In at the Σ13 (31-40)[0001] symmetric tilt grain boundary in hcp Ru, Ru-site substitution at the loosest site, GB area per solute 0.83 nm² / DFT-r2SCAN (remark: this method missed its lab check) / E_seg vs. substitutional solute in bulk Ru (E_seg < 0: segregation favored) -1.40 eV